Simulation summary

low-cristobalite SiO2(101) carrying 4.9 single (Q³) SiOH groups per 100 Å², reaction Mg-O-H* + SiCl4 → Mg-O-SiCl3* + HCl (next cycle's ligand exchange; following O-H* + MgCp2 → O-Mg(C5H5)* + CpH and then O-Mg(C5H5)* + H2O → O-Mg(OH)* + CpH; the grafted Mg is bonded to two O and one OH of the surface), simulation cell of area 1.63 nm² by HSE06-D3(BJ)//r2SCAN+rVV10 with a ωB97M-V cluster correction (remark: not checked against measurements; the starting surface has a lower form) → adsorption energy before reaction (negative if bound) -1.57 eV, reaction energy (from the separated reactants to the separated products) -0.81 eV, reaction energy (from the separated reactants to the adsorbed products, before desorption) -1.21 eV, desorption energy of the gaseous product 0.40 eV